(100) Ga3 Mg1 Pt1 surface (I4mm, #107), thickness t = 7.6 Å
functional: vdW-DF-cx
WF: 3.89 eV

(100) disilicon carbide surface (I$\bar{4}$m2, #119), thickness t = 6.5 Å
functional: DFT-LDA
remark: doubtful: the k-mesh, or the interpolation on it, may be too coarse
WF: 4.67 eV

Co2 Sc1 Ti1, thin (110)-oriented layer, thickness ≈ 8 Å, Lu substituted for the outermost Sc
functional: r2SCAN meta-GGA
WF: 3.76 eV

(10$\bar{1}$0) Au3 Rh2 Y3 surface (P$\bar{6}$2m, #189), thickness t = 12.3 Å
functional: HSE06 hybrid DFT
WF: 3.38 eV

(101) Pt1 Ru2 Ti3 surface (P4/mmm, #123), thickness t = 8.8 Å
functional: r²SCAN+rVV10+SOC
WF: 3.75 eV

(100) Cu1 Ir2 Sc3 surface (Cmmm, #65), thickness t = 4.6 Å
functional: r2SCAN meta-GGA
WF: 3.37 eV

(11$\bar{2}$0) Mo1 N4 Ta1 W2 surface (P$\bar{6}$m2, #187), thickness t = 5.7 Å
functional: DFT (PBEsol)
WF: 4.10 eV

(11$\bar{2}$0) Ba1 Pd1 Zn2 surface (R3m, #160), thickness t = 4.4 Å
functional: HSE12s
WF: 2.38 eV

Sn3Se4, sheet
functional: r2SCAN meta-GGA
WF: 5.25 eV

As1 Au1 Te1, thin (010)-oriented layer, with a thickness of about 8 Å, orientation given in the ordered crystal's own axes
functional: DFT-LDA
WF: 4.56 eV

Mo1 Te4 W1 (Pmn2$_1$, #31), free-standing 2D crystal, 1 ML
functional: optB88-vdW
WF: 4.64 eV

Hf1 Te6 Ti2 (P$\bar{3}$1m, #162), free-standing 2D crystal, 4 layers thick
functional: SCAN+rVV10
remark: doubtful
WF: 4.97 eV

(001) Rh4 Sr3 Zn2 surface (C2/m, #12), thickness t = 8.3 Å
functional: DFT (PBEsol)
WF: 2.95 eV

(100) Al1 Cu5 Pt4 surface (P$\bar{1}$, #2), thickness t = 8.4 Å
functional: BEEF-vdW
WF: 5.06 eV

(001) C1 Hf2 N1 surface (I4$_1$/amd, #141), thickness t = 9.1 Å
functional: rev-vdW-DF2
WF: 3.12 eV

(100) Nb3 Ta1 Ti2 surface (P$\bar{1}$, #2), thickness t = 10.4 Å
functional: HSE06 hybrid DFT
WF: 3.91 eV